PBE0-D3(BJ)//ωB97X-D3(BJ) run on the gas-phase oxidative addition W(CO)5 + NH3 → WH(NH2)(CO)5 (remark: the same calculation in ωB97M-V missed its lab check on activation energies) finished: activation enthalpy at 298 K (from separated reactants, singlet path) = 83.6 kJ/mol
r2SCAN on r2SCAN+rVV10 geometries run on vitreous Al2SiO5, reaction Si-O + HF → Si-F + H-O of one molecule with one Si-O bond, at one 1.63 Å bond picked as typical, with the attacked Si bonded to 4 O, and the leaving O to 2 Si at an angle of 170° to the bond (remark: barely checked against measurements; a learned potential made the glass; other bonds change too; probably about 0.2 eV too low, to judge by coupled cluster on molecules; the search is unsure in glasses with a metal; the highest of 2 saddles) finished: transition-state energy (relative to the free gas and the empty glass) = 1.04 eV